DFT results

Ba(OH)Br (P63mc)
functional: r2SCAN meta-GGA
magnetic moment: 0.00 μB/atom

orthorhombic LiSrTa$_{2}$O$_{6}$(OH) (Ama2, No. 40)
functional: r2SCAN meta-GGA
magnetic moment: 0.00 μB/atom